Calculated properties

According to r²SCAN, triclinic B2 F1 Fe1 O4 [P1, No. 1] has a net magnetic moment of 0.21 μB/atom.